Simulation summary

Within HSE06, a (0 0 1)-oriented surface of tetragonal barium vanadium sulfide (Ba₂VS₄) (I4/mmm) (15.6 Å thick film) (remark: doubtful: it includes the strain energy of another functional's geometry) is found to have a γ_surf of 0.19 J/m2.
Within r²SCAN, the (100) surface of TiVAs (P4/nmm) (8.9 Å film) is found to have a γ_surf of 2.09 J/m2.